Computed values

Zn2SnO4 in P4122, Er on Sn's site
functional: DD-RSH-CAM
nearest-neighbor Er-O distance (charge state +1): 2.15 Å
distance of the Er atom from the lattice site, charge +1: 0.25 Å
nearest-neighbor Er-O distance (charge state 0): 2.14 Å
distance of the Er atom from the lattice site, charge 0: 0.07 Å
nearest-neighbor Er-O distance (charge state -1): 2.16 Å
distance of the Er atom from the lattice site, charge -1: 0.10 Å

Aurivillius-phase strontium bismuth tantalum oxide in Cmc2₁, erbium atom occupying a bismuth lattice site (Er_Bi)
functional: HSE06
remark: this charge state isn't settled
nearest-neighbor Er-O distance (charge state +4): 2.21 Å
distance of the Er atom from the lattice site, charge +4: 1.01 Å